Task: estimate the r2SCAN+rVV10 result for the P21/c monoclinic phase of Hf0.75Zr0.25O2 with Gd dopants at 6.25% of cation sites and charge-neutralizing O vacancies at 1.56% of sites (stress-free, one quasi-random Hf23Zr7Gd2O63 cell).
Answer: monoclinic cell angle 99.2 deg and volume per cation 35.03 Å³